Calculated properties

When Ti4Ta2C5 in C2/m, #12 is calculated with r2SCAN meta-GGA, the crystallographic density Dx is 8.09 g/cm^3, the energy relative to competing phases is -25 meV per atom, the cohesion energy is 7.57 eV/atom and the total density of states (TDOS) at EF is 0.32 per eV per atom.
We ran r2SCAN+U on LiMoO2 in I41/amd, #141 and found that its crystallographic density Dx is 5.65 g/cm^3 and its energy relative to competing phases is -37 meV per atom.
When Ba4Rh6O19 in I23 is calculated with r2SCAN meta-GGA, the crystallographic density Dx is 5.96 g/cm^3, the energy relative to competing phases is 27 meV per atom, the cohesion energy is 4.73 eV/atom and the total density of states (TDOS) at EF is 0.48 per eV per atom.
We ran r2SCAN meta-GGA on ordered ZnZr0.875Ti0.125N2 in Pm, #6 and found that its crystallographic density Dx is 5.59 g/cm^3, its energy relative to competing phases is 48 meV per atom and its cohesion energy is 5.22 eV/atom.
When PbSiAsO6 in P312 is calculated with r2SCAN+rVV10, the crystallographic density Dx is 6.78 g/cm^3, the energy relative to competing phases is 78 meV per atom, the cohesion energy is 4.97 eV/atom and the total density of states (TDOS) at EF is 0.21 per eV per atom.
When NiPtO3 in Pna21, #33 is calculated with r2SCAN+U, the crystallographic density Dx is 9.93 g/cm^3 and the energy relative to competing phases is 31 meV per atom.
When CsGaSb4 in Pnma, #62 is calculated with r2SCAN+rVV10, the crystallographic density Dx is 5.41 g/cm^3, the energy relative to competing phases is -44 meV per atom and the cohesion energy is 2.84 eV/atom.
When YThSb2 in I41/amd, #141 is calculated with r2SCAN+rVV10, the crystallographic density Dx is 7.57 g/cm^3, the energy relative to competing phases is 7 meV per atom, the cohesion energy is 5.29 eV/atom and the total density of states (TDOS) at EF is 0.43 per eV per atom.
We ran r2SCAN+rVV10 on Si3O6I in C2/m, #12 (spin-unpolarized) and found that its crystallographic density Dx is 2.58 g/cm^3 and its cohesion energy is 5.99 eV/atom.
When Cs2VO3 in Cmcm, #63 is calculated with r2SCAN+U, the crystallographic density Dx is 4.44 g/cm^3 and the energy relative to competing phases is 67 meV per atom.
When La2Bi2O7 in Fd-3m, #227 is calculated with r2SCAN meta-GGA, the crystallographic density Dx is 7.69 g/cm^3, the energy relative to competing phases is 58 meV per atom, the cohesion energy is 5.21 eV/atom and the total density of states (TDOS) at EF is 0.47 per eV per atom.
When SrCdO2 in I41/amd, #141 is calculated with r2SCAN meta-GGA, the crystallographic density Dx is 6.41 g/cm^3, the energy relative to competing phases is 12 meV per atom and the cohesion energy is 4.25 eV/atom.
When Ge2SiAs3 in C2/m, #12 (spin-unpolarized) is calculated with r2SCAN meta-GGA, the crystallographic density Dx is 3.99 g/cm^3 and the cohesion energy is 3.53 eV/atom.
We ran r2SCAN meta-GGA on chalcopyrite lithium aluminum ditelluride and found that its crystallographic density Dx is 3.98 g/cm^3, its energy relative to competing phases is -57 meV per atom and its cohesion energy is 3.28 eV/atom.
When K2Nb2O5 in P4/mmm, #123 is calculated with r2SCAN meta-GGA, the crystallographic density Dx is 4.40 g/cm^3, the energy relative to competing phases is 158 meV per atom, the cohesion energy is 5.62 eV/atom and the total density of states (TDOS) at EF is 0.27 per eV per atom.
We ran r2SCAN+rVV10 on TlNbO3 in R3m and found that its crystallographic density Dx is 8.40 g/cm^3, its energy relative to competing phases is 48 meV per atom and its cohesion energy is 5.82 eV/atom.